formula & symmetry & case & method & remark & result \\
\hline
indium gallium oxide (amorphous, 2 In per 1 Ga) & - & In atom (bonded to 6 O at 2.08 to 2.45 Å), pristine, quenched model 7 & LAK on r²SCAN geometries & such values missed their lab check, which had only other elements; a learned potential made the glass & ¹¹⁵In C_Q 172 MHz \\
sublimation 1/3 Cu3(C4H2F3N2)3(s) → CuC4F3H2N2(g) (C4H2F3N2 has SMILES FC(F)(F)c1cc[n-]n1) & - & molecular crystal, space group P21/c, Z = 8 in the primitive cell & rev-vdW-DF2 & this method missed its lab check on differences between like compounds; this functional's sublimation energies depend on the pseudopotentials & static sublimation energy without vibrational contributions 316.0 kJ/mol; sublimation enthalpy at 298 K from the static energy with a −2RT correction 311.1 kJ/mol \\
reaction TiI4* → TiI3* + I* on Al-terminated γ-TiAl(110) precovered with 3.7 CH3CH(CH2)CH3 per nm² & - & lateral cell area: 1.37 nm² & rev-vdW-DF2 & this method missed its lab check on clean surfaces' barriers; the surface itself rearranges; the layer rearranges into a higher form than its reference, and a lower one may exist; may include a further rebuilding of the surface; it binds differently on the clean surface; DFT didn't follow the whole path; the clean surface's value is doubtful & change in apparent activation energy relative to the clean surface, both measured from the gas phase 1.46 eV \\
reaction Cu(hfac)(cod)* + H* → Cu(cod)* + Hhfac* on Al/Cu-terminated θ-CuAl2(101) & - & Hhfac: hexafluoroacetylacetone (enol), cod: 1,5-cyclooctadiene, hfac: hexafluoroacetylacetonate & RPBE//rev-vdW-DF2 & this method puts whole depositions too far uphill & reaction energy relative to isolated adsorbed species, without coadsorbate interactions -0.06 eV \\
amorphous InGaZnO4 with 6.9 OH/nm² & - & band of the bend of OH bonded to Al and Zn (mixed with the bend of OH bonded to two Zn; the higher in wavenumber of 2 such; one mode per cell) at the reacting site after the step O-AlCl2* + H2O → O-AlCl(OH)* + HCl (earlier: AlCl3 monomer binds at O-H and loses Cl as HCl), A_cell = 1.2 nm² & r²SCAN+rVV10 & such values missed their lab check in r2SCAN+rVV10; one small patch, and a learned potential made the glass; noisy force constants; the product may have lower forms & vibrational frequency in the harmonic approximation 750 cm⁻¹; harmonic band position after H → D exchange 557 cm⁻¹ \\
gaseous BH2(tBu) & - & name: (tert-butyl)borane & G0W0@ωB97X-D3(BJ)//ωB97X-D3(BJ) & not checked against measurements & ionization energy of occupied level 11, counted from the highest, degenerate levels grouped 22.4 eV; ionization energy of occupied level 12, counted from the highest, degenerate levels grouped 25.5 eV \\
the transition state of the gas-phase ligand exchange Ta((CH3)3CN)(N(CH3)2)3 + BH3 → TaH((CH3)3CN)(N(CH3)2)2 + BH2N(CH3)2 & - & singlet path, step 2 of 2 & ωB97X-D3(BJ) & - & d(Ta–N) for the bond broken by the reaction 3.08 Å; Mayer bond order (MBO) of the Ta–N bond cleaved during the reaction 0.06; d(B–H) for the bond broken by the reaction 2.08 Å; Mayer bond order (MBO) of the B–H bond cleaved during the reaction 0.14; Ta-H bond distance (bond that forms during the reaction) 1.82 Å; Mayer bond index of the Ta-H bond that the reaction creates 0.86 \\
MgO & Fm-3m & Ga on Mg's site next to Sc on Mg's site, charge -1, spin 1/2, about C2v symmetry, nucleus: O with 5 Mg at 2.03 to 2.13 Å and 1 Sc at 2.20 Å, 2.2 Å from the atom with the most spin, mean of 2 alike & HSE06 & the sign means little, as η is near 1 & ¹⁷O nuclear quadrupole coupling e²Qq/h -0.76 MHz; ηQ 0.90 \\